Computed values

We ran GGA-PBEsol on the Dy_Lu defect in M-fergusonite NbLuO4 (25% Dy doping) and found that its lattice parameter along the a axis is 6.956 Å, its lattice constant b is 10.81 Å, its cell length c is 5.035 Å, its ⟨d⟩ from the doped site to its 8 NNs is 2.338 Å and its atomic volume change ΔΩ/Ω0 is 0.932 %. When Al2Zn4Ca [I4/mmm] is calculated with GGA-PBEsol, the D(E) averaged from about 0.4 eV below to about 0.4 eV above EF is 0.392 states/eV per atom. When the neutral v_Rh defect (next to 7 Pt, 4 Rh and 1 Ta) in Pt5Rh6Ta [Cmmm] (36-site supercell, all Δμ = 0 relative to the elemental phases) is calculated with GGA-PBEsol, the E_f is 1.89 eV. When a Bi2In3Ca(001) slab [C2/c] (4.5 Å thin film) is calculated with GGA-PBEsol, the E_surf is 0.55 J m⁻². When a freestanding sheet of ScSeCl [Pmmn] (1L) is calculated with rVV10, the heat of formation is -1.91 eV/atom. When Mg3ZnO4 [Cm] is calculated with HSE06 hybrid DFT, the heat of formation is -2.42 eV/atom. When the neutral v_Bi defect (site 1 of 2) in SnBi2SrO6 [R3] (30-atom supercell) is calculated with HSE06 hybrid DFT (remark: doubtful), the total spin moment per cell is 1 μ_B. We ran HSE06 hybrid DFT on stannite SnCdAg2Se4 and found that its calculated largest energy gap near the Fermi level is 0.753 eV and its calculated E_LUMO − E_HOMO is 0.753 eV. We ran GGA-PBEsol on the neutral Se_Pb defect (site 3 of 4) in SnPb4Se4Te [Cm] (30-site supercell, all Δμ = 0 relative to the elemental phases) (remark: doubtful) and found that its E_f is 2.35 eV. When Mg3Sr4 [Cmmm] is calculated with r2SCAN meta-GGA, the lattice parameter along the a axis is 6.730 Å, the lattice constant b is 11.66 Å and the cell length c is 7.131 Å. When Ni5Co6Ir [Cmmm] is calculated with GGA-PBEsol, the D(E) averaged from about 0.4 eV below to about 0.4 eV above EF is 1.235 states/eV per atom, the spin polarization near the Fermi level is -48.96 % and the maximum site-projected spin moment is 1.691 μ_B. When the neutral v_In defect (site 1 of 4) in Al3In4P6As [P1] (28-atom supercell) is calculated with DFT-LDA, the calculated largest energy gap near the Fermi level is 0.225 eV and the calculated E_LUMO − E_HOMO is 0.000 eV. When the neutral v_Rb defect in URb2O4 [I4/mmm] (35-atom supercell) is calculated with r2SCAN meta-GGA (remark: doubtful: the moment doesn't fit the electron count, so bands are partly filled on this k-mesh), the total spin moment per cell is 0.703 μ_B and the maximum site-projected spin moment is 0.036 μ_B. When the Mg_Cd defect (site 1 of 2) in HgCdSSe [Pm] (1 of 8 replaced) is calculated with r2SCAN meta-GGA, the substitutional energy is -1.52 eV. We ran HSE06 hybrid DFT on TiIn3 [I4/mmm] (remark: doubtful: it includes the strain energy of another functional's geometry) and found that its heat of formation is -0.08 eV/atom. When Ba2UNiO6 [Fm-3m] is calculated with HSE06 hybrid DFT, the calculated VBM–CBM gap is 3.36 eV.